[r2SCAN] MAX-phase Mn2GaC: stiffness coefficient c11 = 292 GPa, stiffness coefficient c12 = 75.7 GPa, stiffness coefficient c13 = 113 GPa, stiffness coefficient c33 = 301 GPa, stiffness coefficient c44 = 92.6 GPa
[r2SCAN] V2Pd13 (space group P-1): stiffness coefficient c24 = 6.3 GPa, stiffness coefficient c25 = 11.3 GPa, stiffness coefficient c26 = -26.5 GPa, stiffness coefficient c34 = 5.1 GPa, stiffness coefficient c35 = -32.1 GPa, stiffness coefficient c36 = 8.3 GPa
[r2SCAN+rVV10 shifted to the HSE06 gap] C18H11ClN2S (space group P-1): refractive index in the long-wavelength limit = 1.88, high-frequency dielectric constant = 3.55, 589 nm refractive index = 1.95, long-wavelength birefringence = 0.379, 589 nm birefringence = 0.445, Abbe number = 16
[r2SCAN] CaNi2Zn4 (space group I4/mmm): ε_2^inter(3 eV) = 14, ε_2^inter(5 eV) = 6.5
[r2SCAN] Hf3CoCu2Al3 (space group P-62m): K_0 = 148 GPa
[r2SCAN] Ta5Ga2Al (space group I4/mcm): unsigned quadrupole coupling constant (QCC) of Al = 1.94 MHz, max. NQR freq. (Al) = 0.582 MHz
[r2SCAN] Ac2AsH3 (space group C2/m): m*_DOS (electrons) = 0.76 m0, N_c at 300 K = 1.7e+19 cm^-3, energy separation between the two lowest conduction bands = 0.51 eV, hole effective mass m_h* = 1.0 m0, hole DOS effective mass = 1.7 m0, effective density of states for holes at T = 300 K = 5.8e+19 cm^-3
[r2SCAN] La4MgZn2 (space group R-3m): Mg-site V_zz = -0.44 ×10²¹ V/m², EFG asymmetry parameter η at the Mg site = 0.00, unsigned quadrupole coupling constant (QCC) of Mg = 2.09 MHz, max. NQR freq. (Mg) = 0.628 MHz, Zn-site V_zz = -0.76 ×10²¹ V/m², EFG asymmetry parameter η at the Zn site = 0.00
[HSE06] Cs3Pr2PmSe6 (space group C2/m) (remark: 4f levels left out): computed E_g = 2.6 eV
[HSE06] TbCrB4 (space group Pbam) (remark: 4f levels left out): computed E_g = 0.0 eV
[r2SCAN] KLa2AgS4 (space group Cmcm): E_g (r2SCAN, no SOC) = 1.83 eV
[r2SCAN] Cm2RuH6 (space group Fm-3m): ΔH_f (incl. SOC) = -0.504 eV/atom, Fermi-level density of states g(E_F) in the presence of SOC = 0.34 per eV per atom
[r2SCAN+rVV10] InSn3Se6 (space group P21/m): ⟨V_Bader⟩(In) = 18.8 Å3, ⟨V_Bader⟩(Sn) = 22.0 Å3, ⟨V_Bader⟩(Se) = 30.8 Å3
[r2SCAN shifted to the HSE06 gap] KVF6 (potassium hexafluorovanadate(V)) (space group R-3): photon energy hν at the 1 per micron onset of direct absorption = 5.11 eV, computed E_onset − E_g = 0.10 eV, photon energy hν at the 10 per micron onset of direct absorption = 5.33 eV, direct-transition absorption coefficient α(589 nm) = 0.00 per μm, theoretical maximum power conversion efficiency of a 0.5 μm thick solar cell from direct absorption = 0.0 %
[r2SCAN+rVV10] K3Cr2P3S12 (space group P21/c): ΔE_hull = 0.0 meV atom⁻¹, cohesive energy per atom = 3.78 eV/atom, mass density = 2.26 g/cc
[r2SCAN] Y2PdGa (space group P4/mmm): average Bader charge of Y = 1.57 e, average Bader charge of Pd = -1.71 e, average Bader charge of Ga = -1.44 e
[r2SCAN] BaH(OH) (space group P4/nmm): unsigned quadrupole coupling constant (QCC) of O = 7.86 MHz, max. NQR freq. (O) = 2.36 MHz
[r2SCAN+rVV10] SrPbCdCl6 (space group P42nm): ⟨V_Bader⟩(Sr) = 19.0 Å3, ⟨V_Bader⟩(Pb) = 24.5 Å3, ⟨V_Bader⟩(Cd) = 16.0 Å3, ⟨V_Bader⟩(Cl) = 34.8 Å3
[r2SCAN] Ni6Cu5Si (space group Cmmm): PDOS(E_F) of nickel 3d orbitals per eV per atom of Ni = 0.35, PDOS(E_F) of copper 3d orbitals per eV per atom of Cu = 0.11, PDOS(E_F) of silicon 3p orbitals per eV per atom of Si = 0.22
[r2SCAN] Ba2ZnIn3 (space group Cm): stiffness coefficient c46 = 4.8 GPa
[r2SCAN+rVV10] Ta3TeI7 (space group P63mc): tantalum 5d occupation number per atom = 4.0, VBM-referenced center of mass of the occupied Ta 5d partial DOS = -2.18 eV, tellurium 5s occupation number per atom = 1.8, VBM-referenced center of mass of the occupied Te 5s partial DOS = -10.97 eV, tellurium 5p occupation number per atom = 4.1, VBM-referenced center of mass of the occupied Te 5p partial DOS = -2.62 eV
[r2SCAN] La2MgRh4P3 (space group P-4m2): E_form = -1.1 eV/atom
[r2SCAN] Y3Mg3Rh2Cu (space group P-62m): ε_2^inter(0.5 eV) = 88, ε_2^inter(0.75 eV) = 50, ε_2^inter(1 eV) = 43, ε_2^inter(1.25 eV) = 37, ε_2^inter(1.5 eV) = 24, ε_2^inter(2 eV) = 19
[HSE06] Rb2SnTeS2 (space group C2/m): computed smallest direct gap = 2.72 eV, computed E_gap with SO coupling = 2.42 eV, computed minimum vertical band gap in the presence of SOC = 2.59 eV